First-principles data

According to HSE06, the Ta2AlC(11-20) surface in R3m (4.6 Å slab) has a near-Fermi-level density of states (DOS, window half-width ≈ 0.2 eV) of 0.351 states/eV per atom.